Crystal, Space group, System, expt., Theory, Remark, Result
Mn-Co-Pd compound MnCo2Pd, "P4mm, #99", -, -, r2SCAN, -, density of electronic states g(E) within roughly 0.2 eV on either side of the Fermi level 0.586 states/eV per atom; mean Fermi velocity ⟨v_F⟩ 3.593 10⁵ m/s; degree of spin polarisation around E_F -50.70 %; largest on-site spin moment 3.713 μ_B
GaIn2As2Sb(0 1 0) surface, "Imm2, #44", 19.6-Å-thick slab, -, PBE, -, average nearest-neighbor distance 2.592 Å; film thickness t from the outermost nuclear positions 17.77 Å; minimum distance between any two atoms 2.499 Å
TiZnTe4 (titanium zinc telluride), "P2/m, #10", "(1 0 0) facet, 11.8-Å-thick slab", -, LDA, -, computed band-gap energy 0.00 eV
Mg-Hg compound MgHg2, "I4/mmm, #139", "neutral mercury vacancy defect (Vac_Hg), 27-atom supercell", -, PBE, -, average outward breathing displacement of the defect's nearest neighbours -0.090 Å; largest host-atom relaxation distance 0.590 Å
Sc2GaN3 (scandium gallium nitride), -, "slab model of the (10-10) surface, ~8 Å thick ({211} of the parent cubic lattice)", -, PBE, -, valence band maximum below the vacuum level 4.20 eV
Al2CTe, "R3m, #160", -, -, SevenNet-0 (machine-learned potential), -, G_VRH 18.67 GPa; aggregate Young's modulus Y (VRH) 46.82 GPa; elastic stiffness constant C11 98.63 GPa; elastic stiffness constant C12 33.28 GPa; elastic stiffness constant C13 12.68 GPa; elastic stiffness constant C33 29.00 GPa
ordered In0.5Ga0.5Se, -, two-dimensional crystal, -, PBE, doubtful, electron affinity 4.60 eV
wurtzite ZnTe(11-20) surface, "P63mc, #186", 4.3-Å-thick slab, -, PBEsol, -, average nearest-neighbor distance 2.554 Å; film thickness t from the outermost nuclear positions 2.576 Å; minimum distance between any two atoms 2.554 Å
Hg-Li compound Hg3Li, "P63/mmc, #194", -, "a = 6.24, c = 4.79 Å (Ni3Sn type)", PBE, -, cell parameter a 6.589 Å; lattice parameter c 4.795 Å; mass per unit volume 11.21 g/cm³; average nearest-neighbor distance 3.021 Å; minimum distance between any two atoms 3.021 Å
ordered Al1.5In0.5GaTe2S2, "Pm, #6", -, -, PBE, -, mean atomic volume 26.1 Å³/atom
beta-Li3PO4, -, "arsenic incorporated on the phosphorus sublattice (As_P), site fraction 1/4", -, MACE-MPA-0 (machine-learned potential), -, ΔE_sub 3.89 eV
GaIn2PAs2(0 1 0) surface, "Cm, #8", 6.2-Å-thick slab, -, revTPSS, -, valence band maximum below the vacuum level 5.04 eV
Sn2GeTe5Se, -, two-dimensional crystal, -, PBE, -, formation enthalpy -0.04 eV per atom
CuLaOS, "P4/nmm, #129", -, -, MACE-MPA-0+D3(BJ) (machine-learned potential), -, formation enthalpy -2.22 eV per atom
ordered In0.625Al0.375P0.375Sb0.625, "Pm, #6", -, -, r2SCAN, -, mass per unit volume 4.826 g/cm³; average nearest-neighbor distance 2.576 Å; cell parameter a 7.530 Å; b lattice parameter 4.355 Å; lattice parameter c 14.45 Å; angle β between the conventional lattice vectors a and c 99.85 °
LaIrSi3 (lanthanum iridium silicide), "I4mm, #107", "neutral silicon vacancy defect (Vac_Si) (4-fold site), pure-element reservoirs, 25-atom supercell", -, BLYP, doubtful: it includes the strain energy of another functional's geometry, defect formation energy 1.11 eV